Calculated properties

Ca2O8Sn3 (C2/m, no. 12), +2% [010] uniaxial strain, lateral dimensions fixed / r2SCAN / εs 9.4
barium monotelluride (BaTe) (Pm-3m, no. 221), (001) biaxial strain, ε = -1.5% / PBEsol (remark: doubtful) / εs 27.6
BaCuLaS2Se (Cmcm, no. 63) / PBEsol / εs 14.7
Be5MgS2Te4 (P3m1, no. 156) / PBEsol (remark: doubtful) / εs 9.6